Calculated properties

DyCoSi2 [Cmcm] by r²SCAN (remark: +1.95 eV on another face) → adsorption energy of H less that of S by r2SCAN 1.63 eV
ScMn6Ge6 [P6/mmm] by r²SCAN → shear modulus 101 GPa, Young's modulus 244 GPa
Cu2CdGeSe3S [Cm] by r²SCAN → volume 22.2 Å³ per atom
KScHBP2O9 [P-1] by a fit to the RPA's screening (on r2SCAN's bands) → inverse range of the screening 1.41 Å⁻¹
Sr2Bi2O5 [Pnma] by r²SCAN → net moment 0.00 μB per atom
Ba4In2Te2Se5 [P4/mbm] by r2SCAN+rVV10 → calculated least direct gap 2.21 eV
ThNi4B [P6/mmm] by r²SCAN → density 10.40 g/cm³, energy above competing phases -13 meV/atom, cohesive energy 5.59 eV/atom, states at Fermi level 0.60 per eV per atom
BaMn2Si2O7 [C2/c] by r2SCAN+U → energy of formation -2.87 eV per atom